zirconium(I) bromide (ZrBr) (C2/m, No. 12) was studied in GGA-PBE, where its net moment equals 0.06 μB/atom.
TiCoB (P-62m) was studied in r²SCAN, where its shear modulus equals 178.6 GPa and its Young's modulus equals 433 GPa.
Within GGA-PBE, CdK2O2 (Pbcn, No. 60) is found to have an energy of formation of -1.14 eV/atom.
Within r2SCAN+U fit to orders, CoFe3O6 (R3) (transition: Curie) is found to have a Curie-Weiss temperature by the fit to orders of -691 K.